- an O vacancy near the interface of SiO2 on the polar faces of 4H-SiC (model 3), 5.2 Å into the amorphous SiO2 from interface 2, the C face, (000-1), of 4H-SiC against SiO2, at a site bonded to 2 Si: HISS (remark: one site in one model; shallow levels aren't counted) equilibrium charge state for E_F = E_VBM of 4H-SiC 2 e, q at E_F = E_CBM (4H-SiC) 0.00 e
- carbon interstitial (C_i) in the vicinity of the Al₂O₃–4H-SiC(0001) interface, 0.7 Å into the amorphous Al2O3 from interface 1, the Si face, (0001), of 4H-SiC against Al2O3, bonded to 1 C + 3 Si at charge +2, bonded to 4 Si at charge -2: HISS (remark: one site in one model; shallow levels aren't counted; includes a wider rearrangement of the stack; the defect moves or rebonds away from this site; its depth differs with its charge) equilibrium charge state for E_F = E_VBM of 4H-SiC 2 e, q at E_F = E_CBM (4H-SiC) -2 e